According to B3LYP, willemite-II Si3N4 has a theoretical widest gap near the Fermi level of 6.042 eV and a theoretical gap between filled and empty levels of 6.042 eV. As measured, Si3N4 (amorphous) has a band gap of 5.0 eV (298 K).
At the PBE level, Nb2LiNaO6 [R3, No. 146] shows a theoretical widest gap near the Fermi level of 3.133 eV and a theoretical gap between filled and empty levels of 3.133 eV.
At the PBEsol level, a neutral Sn-site vacancy (site 1 of 2) in a sheet of PbSn3O4 (32-site supercell) shows a theoretical widest gap near the Fermi level of 2.105 eV and a theoretical gap between filled and empty levels of 0.305 eV.
According to PBE, a neutral H interstitial in SOD-MgO (24-site supercell) has a theoretical widest gap near the Fermi level of 2.484 eV and a theoretical gap between filled and empty levels of 0.000 eV. In experiments on undoped MgO (Fm-3m), the band gap is 7.83 eV.